DFT results

Calculations on lithium iron tin germanide (LiFe6SnGe3) in No. 160 (-2.4% (0001) biaxial strain) with MS2 yield a net magnetization of 0.83 μB per atom.

With AM05, we obtain for lithium calcium phosphide (LiCaP) in No. 189 (+2% (0001) biaxial strain) a hole eff. mass (directional harmonic avg.) of 0.317 m₀, an E_strain of 4.756 meV per atom and an average of the two in-plane principal stresses (tension taken as positive) of 1.980 GPa.

Calculations on cesium rubidium manganese hydride (CsRbMnH6) in No. 216 with PET-OMat-S+D3(BJ) (machine-learned potential) yield a formation energy from the elements of -0.14 eV per atom.

With PBE+U, we obtain for Sr2CrV2O9 in Cc a net magnetization of 0.14 μB per atom.

Calculations on Pb2SSe in No. 25 (ε = +1% along [010], all other strain components zero) with DFT (PBE) (remark: doubtful) yield a shortest S–neighbor distance in the first coordination shell of 2.911 Å and a longest center-to-vertex distance in the S coordination polyhedron of 3.235 Å.

With DFT (r2SCAN), we obtain for GeZr2SiO8 in No. 44 a formation energy from the elements of -2.88 eV per atom.

Calculations on SbBN2 in No. 164 (+1.5% uniaxial strain parallel to [0001]) with DFT-LDA yield a hole eff. mass (directional harmonic avg.) of 0.562 m₀.

With DFT (PBE), we obtain for Zr2CN in No. 123 a formation energy from the elements of -1.39 eV per atom.

Calculations on titanium tin oxide (TiSn3O6) in No. 123 with SevenNet-0 (machine-learned potential) yield a formation energy from the elements of -1.75 eV per atom.

Calculations on Ge5SiN8 in No. 216 (+1.5% uniaxial strain parallel to [001]) with HSE06@PBE yield a calculated band gap of 2.90 eV.

With MACE-MPA-0 (machine-learned potential), we obtain for W2TiRuO8 in Cm a cell volume per atom of 12.6 A^3/atom.

Calculations on Fe3Co2Ni7 intermetallic in No. 47 (-3% (001) biaxial strain) with MACE-MPA-0 (machine-learned potential) yield an E_strain of 19.34 meV per atom and an average of the two in-plane principal stresses (tension taken as positive) of -9.997 GPa.